Computed values

- LaIrSi3 (I4mm), r2SCAN structure: HSE06 + Boltzmann transport with a constant mean free path (remark: not checked against measurements) transverse orbital magnetoresistance Δρ/ρ (averaged over three axes, with field times mean free path at 100 T nm) 0.81 %, transverse orbital magnetoresistance Δρ/ρ (averaged over three axes, with field times mean free path at 1000 T nm) 31 %, longitudinal orbital magnetoresistance Δρ/ρ (averaged over three axes, with field times mean free path at 100 T nm) 0.29 %, longitudinal orbital magnetoresistance Δρ/ρ (averaged over three axes, with field times mean free path at 1000 T nm) 9.9 %